Calculations on a 2D form of BiSb3Te6 with LAK yield an electron affinity of 3.99 eV.

Calculations on a 2D form of Bi3SbTe6 with HSE06@PBE yield an electron affinity of 4.25 eV.

Calculations on a 2D form of Mo2S3Se with HSE06@PBE (remark: doubtful) yield an electron affinity of 3.80 eV.

Calculations on a sheet of GaSe with r²SCAN yield an electron affinity of 3.59 eV.

Calculations on a 2D form of Sn4S3Se (+2.25% in-plane biaxial strain) with GGA-PBE (remark: doubtful) yield an electron affinity of 3.33 eV.

Calculations on a 2D form of SnBiSbTe4 (-3% in-plane biaxial strain) with GGA-PBE yield an electron affinity of 3.94 eV.

With PBEsol+U, we obtain for a 2D form of NiO8Cl2 an electron affinity of 4.71 eV.

With HSE, we obtain for a 2D form of Hf2N2ClBr (remark: doubtful) an electron affinity of 4.11 eV.

With PBE+D4, we obtain for a 2D form of Bi2Te2S (+4% in-plane biaxial strain) an electron affinity of 5.02 eV.

With RPBE, we obtain for a sheet of InTe (on the lattice of InSe) an electron affinity of 3.43 eV.

Calculations on a sheet of GaTe (+1% biaxial strain in its plane) with GGA-PBEsol yield an electron affinity of 3.86 eV.

Calculations on a sheet of Cd3ICl5 with HSE06@PBE (remark: doubtful) yield an electron affinity of 3.19 eV.

Calculations on a 2D form of BiGe2SbS5 (+2.25% in-plane biaxial strain) with r²SCAN (remark: doubtful) yield an electron affinity of 5.19 eV.

With GGA-PBEsol, we obtain for a 2D form of BAs an electron affinity of 4.22 eV.

With LDA, we obtain for a 2D form of MoSe2 an electron affinity of 3.95 eV.

With GGA-PBEsol, we obtain for a 2D form of GeBiSbTe4 (remark: doubtful) an electron affinity of 4.29 eV.

With PBEsol+D3(BJ), we obtain for a 2D form of Bi2S3 an electron affinity of 4.38 eV.

With HSE, we obtain for a 2D form of SnGeSb4Te8 (uniaxially strained in-plane by +1.6%, normal to a shortest lattice vector) (remark: doubtful: the step to a band edge, which was taken from another method's bands, may not hold here) an electron affinity of 5.11 eV.

Calculations on a 2D form of GeBi2S2Te2 with HSE (remark: doubtful) yield an electron affinity of 4.67 eV.

Calculations on a 2D form of InS (using the InSe cell parameters) with LDA yield an electron affinity of 5.07 eV.

Calculations on a 2D form of Mg2SiSe6S (+1.5% in-plane biaxial strain) with PW91 (remark: doubtful: the cells may differ in a second way, such as a distortion that only some of them made, so their differences needn't come from the stated change) yield an electron affinity of 5.28 eV.

With HSE06@PBE, we obtain for a 2D form of W2Se3Te (uniaxially strained in-plane by +1.5%, normal to a shortest lattice vector) (remark: doubtful) an electron affinity of 3.33 eV.

Calculations on a sheet of Hf2TiSnS8 (+1.5% uniaxial strain in its plane, at right angles to a shortest lattice vector, other dimensions held) with GGA-PBEsol yield an electron affinity of 5.75 eV.

With HSE, we obtain for a 2D form of Ge2SSe an electron affinity of 3.05 eV.